Calculated properties

[r2SCAN] Ba2ScZn3Sn4 [P-4m2]: barium 5p occupation number per atom = 6.0, occupied Ba 5p band center relative to the Fermi level = -14.13 eV, scandium 3d occupation number per atom = 1.8, occupied Sc 3d band center relative to the Fermi level = -1.81 eV, zinc 3d occupation number per atom = 10, occupied Zn 3d band center relative to the Fermi level = -7.78 eV
[HSE06] Rb2CaCrCl6 [I4/mmm]: calculated energy band gap = 3.06 eV